Computed values

Compound & System & Theory & Remark & Zirconium 3d5/2 ionisation energy referred to the adsorbate-free surface's vacuum level after calibration against a single measured line [eV] \\
\hline
clean (-111) face of ZrO2 in the monoclinic phase & surface Zr atom (bonded to 6 O, and to O of the adsorbate; 0.8 Å below the adsorbate-free surface's top heavy atom; one of 2 alike) beside reacted H2O2 (split into HO2 (on Zr) and H (on O)), adsorbed at an areal density of 0.75/nm² & PBEsol ΔSCF on r2SCAN+rVV10 geometries & its lab check passed, but had no case like this; its calibration, in a metal, may not carry over; other products may be lower; less sure for a transition metal in a compound & 186.37 \\